According to LDA, BaTaTe3 [P63/mmc] (at 1.5 GPa) has a mean density of states in a window of roughly ±0.2 eV centred on E_F of 0.443 states/eV per atom.